Simulation summary

formula & system & theory & remark & result \\
\hline
adlayer of acac on Rh(100) & 1.82 nm² cell, acac: acetylacetonate & rev-vdW-DF2 & not checked against measurements & mean formation energy per adsorbate (0.6 per nm², against CH4(g), H2O(g) and H2(g)) 3.71 eV; mean formation energy per adsorbate (1.1 per nm², against CH4(g), H2O(g) and H2(g)) 3.62 eV; mean formation energy per adsorbate (1.7 per nm², against CH4(g), H2O(g) and H2(g)) 3.63 eV; mean formation energy per adsorbate (2.2 per nm², against CH4(g), H2O(g) and H2(g)) 3.70 eV; mean formation energy per adsorbate (2.8 per nm², against CH4(g), H2O(g) and H2(g)) 4.04 eV; mean formation energy per adsorbate (3.3 per nm², against CH4(g), H2O(g) and H2(g)) 4.24 eV \\
adlayer of dmap on Al-terminated NiAl(100) & 1.49 nm² cell, dmap: 1-dimethylamino-2-propoxide & r2SCAN+rVV10//rev-vdW-DF2 & not checked against measurements; a forced packing, past saturation & mean formation energy per adsorbate (5.4 per nm², against CH4(g), H2O(g), NH3(g) and H2(g)) 3.78 eV; mean formation energy per adsorbate (6.0 per nm², against CH4(g), H2O(g), NH3(g) and H2(g)) 4.17 eV \\
an adlayer of atomic N on Al/Cu-terminated η2-CuAl(001) (axes b < c < a) & 1.23 nm² cell & RPBE//rev-vdW-DF2 & not checked against measurements; the surface itself rearranges; at best metastable in rev-vdW-DF2; may be far too high, as forms that rebuild the surface were set aside & mean formation energy per adsorbate (10.6 per nm², against N2(g)) -0.28 eV \\
adlayer of MeCp on Al-terminated D023-ZrAl3(110) & in-plane cell area 1.47 nm² & RPBE//rev-vdW-DF2 & not checked against measurements; lies above a mixture of thinner and denser layers in rev-vdW-DF2 & mean formation energy per adsorbate (3.4 per nm², against CH4(g) and H2(g)) 7.47 eV \\
an adlayer of atomic H on Al-terminated Ni2Al3(10-11) & 1.21 nm² cell & r2SCAN+rVV10//rev-vdW-DF2 & not checked against measurements; the surface itself rearranges & mean formation energy per adsorbate (14.9 per nm², against H2(g)) -0.16 eV; mean formation energy per adsorbate (16.5 per nm², against H2(g)) -0.15 eV; mean formation energy per adsorbate (20.7 per nm², against H2(g)) -0.11 eV \\
NH adsorbed on the θ-phase CuAl$_{2}$ (101) surface, Al/Cu-terminated & in-plane cell area 1.41 nm² & r2SCAN+rVV10//rev-vdW-DF2 & not checked against measurements & mean formation energy per adsorbate (0.7 per nm², against NH3(g) and H2(g)) -0.66 eV; mean formation energy per adsorbate (4.3 per nm², against NH3(g) and H2(g)) -0.96 eV; mean formation energy per adsorbate (6.4 per nm², against NH3(g) and H2(g)) -0.88 eV; mean formation energy per adsorbate (8.5 per nm², against NH3(g) and H2(g)) -0.84 eV \\